Simulation summary

1. Ga3ZnKP4 [No. 156]: r²SCAN, harmonic min ω_opt(Γ) (r2SCAN, < 0 if imaginary) 52 cm-1, highest zone-centre mode frequency from r²SCAN, neglecting LO–TO splitting 393 cm-1, minimum r2SCAN phonon frequency at cell-doubling zone-boundary points (negative if imaginary) 24 cm-1, r2SCAN most negative phonon frequency (0 if no imaginary modes) 0 cm-1, highest r2SCAN phonon frequency 421 cm-1, r²SCAN mean phonon frequency 220 cm-1
2. NiMg4O5 [No. 166]: r²SCAN+U ΔHf -2.7 eV per atom
3. Bi2LaTe4I [No. 186]: optB86b-vdW ΔHf -0.6 eV per atom
4. Ta4C3Se2 [No. 164]: Meep, on r²SCAN+D4 WGP ER (λ = 248 nm) 41.3 dB, wire-grid polarizer transmittance at 248 nm 42 %
5. ordered LuBr2.5Cl0.5 [No. 30]: r2SCAN computed band-gap energy 4.5 eV
6. Sc2B2C [No. 166]: r2SCAN shear modulus μ 144 GPa, Young's modulus 337 GPa
7. Mg3B5C [Cmmm]: r²SCAN with the coupling to phonons electronic heat capacity coefficient calculated with r2SCAN, after any correction for spin-orbit interaction 3.84 mJ/(mol K²)
8. Ta3Y2NdO12 [No. 15]: r2SCAN (remark: 4f moments left out) magnetization M 0.0 μB per atom